Formula & Case & Theory & Remark & Transition-state level, with the zero of energy at the separated reactants [eV] & Activation barrier from the adsorbed state [eV] & Transition-state destabilization by the inhibitor (positive if raised), inhibited minus uninhibited surface at their respective best sites [eV] \\
\hline
bare (0001) face of ruthenium & reaction HfCp(NMe2)3 → C11H22HfN3* + H* (by C-H scission; HfCp(NMe2)3 = (cyclopentadienyl)tris(dimethylamido)hafnium) at a full inhibitor layer of octylphosphonic acid (bound by OctPO3H2 → PC8H18O3* + ½ H2; 5.7 per nm²), less one molecule per cell,, 1.57 nm² cell & optB88-vdW//r2SCAN+rVV10 & not checked against measurements; from a constrained structure, not a true saddle; the inhibitors move aside, over an unknown barrier; the reference layer relaxed to a lower form & 6.31 & 7.32 & 8.49 \\